At the HSE06 hybrid DFT level, a Tc-for-Si substitution (Tc_Si) in zincblende SiGe [F-43m] (ordered phase of the alloy, minimum-energy defect configuration at each q) (remark: a charge isn't stable at this strain; not checked against measurements) shows an ε(+1/0) − E_VBM at -2% (001) biaxial strain, lowest-energy orientation of -0.110 eV, an ε(+1/0) − E_VBM at +2% (001) biaxial strain, lowest-energy orientation of -0.115 eV and a CTL (+1/0) from the valence band edge at -1% strain, [110] uniaxial loading, most favourable orientation of -0.044 eV.
According to r2SCAN meta-GGA, Si diffusion along the Σ7 (21-30)[0001] symmetric tilt grain boundary in hcp Ru (remark: this method missed its lab check) has a segregation energy from the energetically most favorable site in bulk ruthenium (negative if exothermic) of -1.37 eV.
At the r2SCAN meta-GGA level, a recoiling In atom in InGaAs2 (CuAu-ordered zinc blende structure, bonded to 4 As, 144-atom cell at 0 K, kicked about 3° off [111], 2° from pointing at a bonded neighbour, on a line that passes 0.1 Å from the As atom 2.6 Å ahead, one trajectory after a recoil of 10.9 eV) (remark: not checked against measurements) shows a total formation energy of the relaxed residual defects of 5.51 eV.
At the HSE06 on r2SCAN+rVV10 geometries level, non-polar orthorhombic (Pbcn) Hf0.5Zr0.5O2 with Al on 12.5% of the cation sites and Mo on 6.25% of the cation sites (stress-free, one quasi-random Hf13Zr13Al4Mo2O64 cell) (remark: not checked against measurements) shows a relative energy with respect to the ferroelectric Pca2_1 phase of -39.8 meV per formula unit.